Simulation summary

Ti5Si3 (I4/mcm), (001) surface, ending in half a plane of Si over 2 Ti
functional: DFT (r2SCAN)
WF: 4.37 eV
measured: Ti5Si3 (P63/mcm): work function 3.71 eV

Ca2AgSi3(010) surface (Fmmm), outermost layer 2 Ca, subsurface AgSi3
functional: DFT (r2SCAN)
WF: 3.38 eV

MgAu4Al(20-1) surface (C2/m), outermost layer Au, subsurface Al
functional: DFT (r2SCAN)
WF: 4.88 eV

Ir2MnGa (Fm-3m), (111) surface, ending in half a plane of Ga over Ir
functional: DFT (r2SCAN)
WF: 4.87 eV

B20-type manganese monogermanide(111) surface, outermost layer half a layer of Ge, subsurface 3 Mn
functional: DFT (r2SCAN)
WF: 4.18 eV

Sr2Cu3O4Br2(112) surface (I4/mmm), outermost layer Sr, subsurface CuO2Br2
functional: DFT (r2SCAN)
WF: 3.68 eV

Sr7Ru4O19(001) surface (C2/m), outermost layer Sr, subsurface O
functional: DFT (r2SCAN)
WF: 3.27 eV

Sr2YbReO6(311) surface (Fm-3m), outermost layer SrO (out of SrO2), subsurface O
functional: DFT (r2SCAN)
WF: 2.52 eV

Sc2RuAl3 (P63/mmc), (0001) surface, ending in 3 Al over Sc
functional: DFT (r2SCAN)
WF: 4.73 eV

Zr3Pd2PtIn3(10-10) surface (P-62m), outermost layer In, subsurface Pd
functional: DFT (r2SCAN)
WF: 4.50 eV

Sc2Cu2Zn3(20-1) surface (C2/m), outermost layer Zn, subsurface Cu
functional: DFT (r2SCAN)
WF: 4.00 eV

Sc4Ni2IrCu(0001) surface (R-3m), outermost layer Cu, subsurface Sc
functional: DFT (r2SCAN)
WF: 3.59 eV